DFT results

HSE06@PBE predicts that a (010) film of CdHgZnTe3 (about 9 Å thick ({100} on the underlying tetragonal axes), with S for the outermost Te) has an ionization energy of 5.90 eV.